First-principles data

At the transition-state theory on r2SCAN+rVV10 level, the reaction Ru(tmm)(CO)3 → Ru(tmm)(CO)2* + CO (Ru(tmm)(CO)3 = tricarbonyl(trimethylenemethane)ruthenium) at a full inhibitor layer of tris(dimethylamino)(methyl)silane (bound by SiMe(NMe2)3 + H* → SiC5H15N2* + C2H7N; 0.7 per nm²) on methylated a-SiO₂ (SiOCH model) with 2.8 Si-CH₃ and 1.4 OH per nm² (1.45 nm² cell, gas at 10 Pa) (remark: not checked against measurements; one patch of a glass that a learned potential made; the slab may have a lower form; with estimated vibrations) shows an Arrhenius activation energy of the reaction from the adsorbed state at 250 °C of 1.95 eV, a log10 A (s⁻¹), reaction from the adsorbed state, 250 °C of 13.1, a log10 of the rate constant from the adsorbed state in s⁻¹ at 250 °C of -5.7, a log10 of the back-reaction rate constant in s⁻¹ at 250 °C of 10.6, an Arrhenius activation energy of the gaseous product's desorption step, 250 °C of 0.19 eV and a log10 of the attempt frequency for desorption of the volatile product in s⁻¹ at 250 °C of 14.0.